Calculated properties

crystal & symmetry & system & method & result \\
\hline
AlCu & Pm-3m, #221 & 4 GPa & DFT (LDA) & density of states within about 0.2 eV of the Fermi energy 0.324 states/eV per atom \\
CuS$_{2}$Zn & C2/m, #12 & - & WC & density of states within about 0.2 eV of the Fermi energy 0.340 states/eV per atom; avg. Fermi velocity v$_{F}$ 5.583 10⁵ m/s \\